DFT results

1. In₃As₂Sb (I4̄m2): PET-OMAD-S (machine-learned potential) bulk modulus K 48 GPa
2. BaAu₃Si (Pm3̄m): PET-MAD-S 1.6 (machine-learned potential) bulk modulus K 61 GPa
3. MgTiRhIn (F4̄3m): PET-OMAD-S (machine-learned potential) bulk modulus K 125 GPa
4. VNi2Zn (P4/mmm): MACE-MPA-0 (machine-learned potential) bulk modulus K 165 GPa
5. CuCd₂GaSe₄ (I4̄): HSE12s bulk modulus K 57 GPa
6. WAlN₂ (P3m1): GGA-PBEsol bulk modulus K 253 GPa
7. Rb₃LaCl₆ (C2/m): SevenNet-0 (machine-learned potential) bulk modulus K 15 GPa
8. NiInGe (F-43m): PET-OMat-S (machine-learned potential) bulk modulus K 96 GPa
9. Sc₆BiAs₂Se₃ (C2/m): PET-OMat-S (machine-learned potential) bulk modulus K 76 GPa
10. Mg₂ScPt₃ (P4/mmm): GGA-PBEsol bulk modulus K 139 GPa
11. SrCaNCl (P3̄m1): PET-OMat-S (machine-learned potential) bulk modulus K 50 GPa
12. Sr₂CuZnN (P4/mmm): MACE-MPA-0 (machine-learned potential) bulk modulus K 42 GPa
13. NaBaHgBi (F4̄3m): GGA-PBEsol bulk modulus K 28 GPa
14. ordered Mo₀.₂₅W₀.₇₅O₂ (Pm3̄m): SevenNet-l3i5 (machine-learned potential) bulk modulus K 312 GPa
15. Cs₃Ag₃As₂ (R3̄m): GGA-PBEsol bulk modulus K 22 GPa
16. Pt₃Cu₂Ge (Cmmm): r²SCAN bulk modulus K 209 GPa
17. LuSc₂InN₄ (P4/mmm): GGA-PBEsol bulk modulus K 195 GPa
18. Pb₃MoO₆ (R3̄): HSE12s bulk modulus K 70 GPa
19. Sr₂IrGe (R3m): SevenNet-0 (machine-learned potential) bulk modulus K 16 GPa
20. MoAl₄ (R3̄m): GGA-PBEsol bulk modulus K 113 GPa
21. MnZnSn (P4/nmm): HISS (remark: not the ground state) bulk modulus K 58 GPa
22. Cd₅HgS₄Se₂ (C2): rVV10 bulk modulus K 35 GPa
23. RbGdIn₂I₆ (R3): HSE bulk modulus K 9 GPa
24. Sc4Au3 (R-3m): GGA-PBEsol bulk modulus K 93 GPa
25. ZnSnF₆ (P312): vdW-DF2 bulk modulus K 50 GPa
26. Cs4Na3LiSe4 (I-42m): GGA-PBEsol bulk modulus K 20 GPa
27. V2Ru5Ir (Amm2): PET-MAD-S 1.6 (machine-learned potential) bulk modulus K 234 GPa
28. NbCuRhAl (P4mm): PET-MAD-S 1.6 (machine-learned potential) bulk modulus K 167 GPa
29. Nb2NiAl3 (R-3m): GGA-PBEsol bulk modulus K 168 GPa
30. NiSnO3 (R3c): rigid-ion Morse (force field) (remark: not the ground state) bulk modulus K 187 GPa
31. GeGaAsS (P3m1): rev-vdW-DF2 bulk modulus K 32 GPa
32. B₄NAs₂Bi (I4̄): SevenNet-l3i5 (machine-learned potential) bulk modulus K 130 GPa